DFT results

compound & space group & case & method & result \\
\hline
Ag1 Nb3 O8 & C2/c & - & r²SCAN+D3(BJ) & E$_{form}$ -2.6 eV/atom \\
In4SiGeS2Te4 & Amm2 & at 0.5 GPa & r²SCAN & calculated E$_{gap}$ 0.0 eV \\
Cd1 Li1 P1 & R$\bar{3}$m & - & PBEsol & G$_{H}$ 34.11 GPa; modulus of elasticity (Hill average) 84.45 GPa; second-order elastic constant C$_{11}$ 113.3 GPa; second-order elastic constant C$_{12}$ 32.69 GPa; second-order elastic constant C$_{13}$ 26.79 GPa \\
Ba1 O4 Y2 & Fd$\bar{3}$m & - & PBEsol & V/N 17 Å³/atom \\